First-principles data

We ran LAK on substitutional antimony on the sulfur site (Sb_{S}) in CsLaS2 [R-3m] (1-in-14 replacement) and found that its calculated widest gap near the Fermi level is 0.982 eV and its calculated gap between filled and empty levels is 0.599 eV.